When orthorhombic Pca2_1 ZrO$_{2}$ doped with Ge on 6.25% of the cation sites, with uncompensated vacancies on 3.12% of the O sites (stress-free, one quasi-random Zr30Ge2O62 cell, single domain, axis 1 the long one and 3 along the polarization as counted from fluorite) is calculated with DFT (r2SCAN) (remark: not checked against measurements), the stiffness tensor element c$_{11}$ is 301 GPa, the stiffness tensor element c$_{22}$ is 335 GPa, the stiffness tensor element c$_{33}$ is 323 GPa, the stiffness tensor element c$_{23}$ is 105 GPa, the stiffness tensor element c$_{13}$ is 80 GPa and the stiffness tensor element c$_{12}$ is 108 GPa. When Ni-doped polar orthorhombic ZrO$_{2}$ (Pca2₁) with Ni on 6.25% of cation sites and charge-compensating vacancies on 3.12% of O sites (stress-free, one quasi-random Zr30Ni2O62 cell, single domain, axis 1 the long one and 3 along the polarization as counted from fluorite) is calculated with DFT (LDA) (remark: not checked against measurements; the gap is narrow, which makes responses unsure), the stiffness tensor element c$_{11}$ is 326 GPa, the stiffness tensor element c$_{22}$ is 376 GPa, the stiffness tensor element c$_{33}$ is 373 GPa, the stiffness tensor element c$_{23}$ is 139 GPa, the stiffness tensor element c$_{13}$ is 113 GPa and the stiffness tensor element c$_{12}$ is 151 GPa. When Sc-substituted wurtzite GaN (33.3% cation-site substitution) (stress-free, one quasi-random Ga32Sc16N48 cell, single domain) is calculated with r2SCAN+rVV10 (remark: not checked against measurements), the stiffness tensor element c$_{11}$ is 287 GPa, the stiffness tensor element c$_{12}$ is 143 GPa, the stiffness tensor element c$_{13}$ is 125 GPa, the stiffness tensor element c$_{33}$ is 234 GPa and the stiffness tensor element c$_{44}$ is 78 GPa. We ran DFT-PBEsol on O-deficient orthorhombic Pca2_1 ZrO$_{2}$ with uncompensated vacancies on 1.56% of the O sites ((001) film at 0% biaxial strain, Zr32O63 cell, single domain, axis 1 the long one and 3 along the polarization as counted from fluorite) (remark: not checked against measurements) and found that its stiffness tensor element c$_{11}$ is 365 GPa, its stiffness tensor element c$_{22}$ is 367 GPa, its stiffness tensor element c$_{33}$ is 345 GPa, its stiffness tensor element c$_{23}$ is 121 GPa, its stiffness tensor element c$_{13}$ is 112 GPa and its stiffness tensor element c$_{12}$ is 147 GPa. We ran DFT (LDA) on Sc-doped polar orthorhombic Hf$_{0.5}$Zr$_{0.5}$O$_{2}$ (Pca2₁) with Sc on 6.25% of cation sites and charge-compensating vacancies on 1.56% of O sites ((111) film at -2% biaxial strain, one quasi-random Hf15Zr15Sc2O63 cell, single domain, axis 1 the long one and 3 along the polarization as counted from fluorite) (remark: not checked against measurements) and found that its stiffness tensor element c$_{11}$ is 433 GPa, its stiffness tensor element c$_{22}$ is 410 GPa, its stiffness tensor element c$_{33}$ is 395 GPa, its stiffness tensor element c$_{23}$ is 147 GPa, its stiffness tensor element c$_{13}$ is 155 GPa and its stiffness tensor element c$_{12}$ is 196 GPa. When In-substituted wurtzite AlN (33.3% cation-site substitution) (stress-free, one quasi-random Al32In16N48 cell, single domain) is calculated with DFT (r2SCAN) (remark: not checked against measurements), the stiffness tensor element c$_{11}$ is 326 GPa, the stiffness tensor element c$_{12}$ is 127 GPa, the stiffness tensor element c$_{13}$ is 102 GPa, the stiffness tensor element c$_{33}$ is 331 GPa and the stiffness tensor element c$_{44}$ is 90 GPa. We ran DFT (LDA) on Mg-doped polar orthorhombic HfO$_{2}$ (Pca2₁) with Mg on 3.12% of cation sites and charge-compensating vacancies on 1.56% of O sites ((001) film at +2% biaxial strain, one quasi-random Hf31MgO63 cell, single domain, axis 1 the long one and 3 along the polarization as counted from fluorite) (remark: not checked against measurements) and found that its stiffness tensor element c$_{11}$ is 315 GPa, its stiffness tensor element c$_{22}$ is 379 GPa, its stiffness tensor element c$_{33}$ is 362 GPa, its stiffness tensor element c$_{23}$ is 116 GPa, its stiffness tensor element c$_{13}$ is 96 GPa and its stiffness tensor element c$_{12}$ is 103 GPa. When vacancy-compensated Zn-doped wurtzite AlN (Zn on 6.25% of cation sites, vacancies on 2.08% of N sites) (stress-free, one quasi-random Al45Zn3N47 cell, single domain) is calculated with DFT (r2SCAN) (remark: not checked against measurements), the stiffness tensor element c$_{11}$ is 373 GPa, the stiffness tensor element c$_{12}$ is 133 GPa, the stiffness tensor element c$_{13}$ is 103 GPa, the stiffness tensor element c$_{33}$ is 351 GPa and the stiffness tensor element c$_{44}$ is 111 GPa. When w-GaN:(Be,O) with Be substituting 8.33% of cations and O substituting 8.33% of anions (stress-free, one quasi-random Ga44Be4N44O4 cell, single domain) is calculated with DFT-PBEsol (remark: not checked against measurements), the stiffness tensor element c$_{11}$ is 319 GPa, the stiffness tensor element c$_{12}$ is 116 GPa, the stiffness tensor element c$_{13}$ is 89 GPa, the stiffness tensor element c$_{33}$ is 372 GPa and the stiffness tensor element c$_{44}$ is 87 GPa. We ran DFT (LDA) on Be and Zr co-doped wurtzite GaN (8.33% and 8.33% of cation sites, respectively) (stress-free, one quasi-random Ga40Be4Zr4N48 cell, single domain) (remark: not checked against measurements) and found that its stiffness tensor element c$_{11}$ is 334 GPa, its stiffness tensor element c$_{12}$ is 136 GPa, its stiffness tensor element c$_{13}$ is 113 GPa, its stiffness tensor element c$_{33}$ is 349 GPa and its stiffness tensor element c$_{44}$ is 85 GPa. We ran DFT (r2SCAN) on polar orthorhombic (Pca21) ZrO2 with Ca on 3.12% of the cation sites, compensating vacancies on 1.56% of the O sites and uncompensated vacancies on 1.56% of the O sites (stress-free, one quasi-random Zr31CaO62 cell, single domain, axis 1 the long one and 3 along the polarization as counted from fluorite) (remark: not checked against measurements) and found that its stiffness tensor element c$_{11}$ is 339 GPa, its stiffness tensor element c$_{22}$ is 366 GPa, its stiffness tensor element c$_{33}$ is 364 GPa, its stiffness tensor element c$_{23}$ is 123 GPa, its stiffness tensor element c$_{13}$ is 106 GPa and its stiffness tensor element c$_{12}$ is 135 GPa. We ran DFT (LDA) on polar orthorhombic (Pca21) ZrO2 with N on 3.12% of the anion sites and H on 3.12% of the anion sites (stress-free, Zr32O60N2H2 cell, single domain, axis 1 the long one and 3 along the polarization as counted from fluorite) (remark: not checked against measurements) and found that its stiffness tensor element c$_{11}$ is 400 GPa, its stiffness tensor element c$_{22}$ is 390 GPa, its stiffness tensor element c$_{33}$ is 386 GPa, its stiffness tensor element c$_{23}$ is 138 GPa, its stiffness tensor element c$_{13}$ is 131 GPa and its stiffness tensor element c$_{12}$ is 164 GPa. When wurtzite AlN with Mg on 18.8% of the cation sites and compensating vacancies on 6.25% of the N sites (stress-free, one quasi-random Al39Mg9N45 cell, single domain) is calculated with DFT (r2SCAN) (remark: not checked against measurements), the stiffness tensor element c$_{11}$ is 310 GPa, the stiffness tensor element c$_{12}$ is 120 GPa, the stiffness tensor element c$_{13}$ is 100 GPa, the stiffness tensor element c$_{33}$ is 246 GPa and the stiffness tensor element c$_{44}$ is 95 GPa. We ran DFT-PBEsol on La-substituted wurtzite Ga$_{0.75}$Sc$_{0.25}$N (2.08% cation-site substitution) (stress-free, one quasi-random Ga35Sc12LaN48 cell, single domain) (remark: not checked against measurements) and found that its stiffness tensor element c$_{11}$ is 274 GPa, its stiffness tensor element c$_{12}$ is 133 GPa, its stiffness tensor element c$_{13}$ is 114 GPa, its stiffness tensor element c$_{33}$ is 246 GPa and its stiffness tensor element c$_{44}$ is 71 GPa. We ran DFT (LDA) on Mg and Ti co-doped wurtzite AlN (12.5% and 12.5% of cation sites, respectively) (stress-free, one quasi-random Al36Mg6Ti6N48 cell, single domain) (remark: not checked against measurements) and found that its stiffness tensor element c$_{11}$ is 340 GPa, its stiffness tensor element c$_{12}$ is 147 GPa, its stiffness tensor element c$_{13}$ is 125 GPa, its stiffness tensor element c$_{33}$ is 257 GPa and its stiffness tensor element c$_{44}$ is 102 GPa. We ran DFT-PBEsol on wurtzite GaN with Zn on 6.25% of the cation sites and Mo on 2.08% of the cation sites (stress-free, one quasi-random Ga44Zn3MoN48 cell, single domain) (remark: not checked against measurements) and found that its stiffness tensor element c$_{11}$ is 329 GPa, its stiffness tensor element c$_{12}$ is 127 GPa, its stiffness tensor element c$_{13}$ is 93 GPa, its stiffness tensor element c$_{33}$ is 353 GPa and its stiffness tensor element c$_{44}$ is 85 GPa.